With r2SCAN meta-GGA, we obtain for a Ga atom (bonded to 4 O; 3.42 Å from the defect) at an O vacancy holding two H (charge 0; as two H on metals; the missing O was bonded to 2 In and 1 Ga; nearest metals Ga at 1.9 Å, In at 2.0 Å, In at 2.5 Å, Zn at 3.1 Å and Ga at 3.4 Å) in InGaZnO4 (amorphous, quench rate = 3 K/ps) (remark: not checked against measurements; a learned potential made the glass; with the core hole its sign may differ) an initial-state Ga 1s binding-energy shift (relative to its element's mean in the defect-free film) of 0.15 eV and an initial-state Ga 1s binding-energy shift (relative to the same atom without the defect) of 0.09 eV.